DFT results

(100) FeB-type HfSi surface, 17.2 Å film
functional: PBE
mean distance to the nearest neighbour: 2.574 Å
distance between the film's outermost nuclei: 15.60 Å
shortest distance between two atoms: 2.439 Å